Calculated properties

compound  space group  case  functional  result
zirconium gallium nitride Zr₃GaN  Cmcm  uniaxially strained by +2% along [001]  r2SCAN meta-GGA  longest distance from Ga to its first shell of neighbours 2.999 Å; mean transverse strain -0.501 %
ordered Bi₄Te₀.₅Se₁.₅P  Pm  -  rev-vdW-DF2  density of states within about 0.4 eV of the Fermi level 0.447 states/eV per atom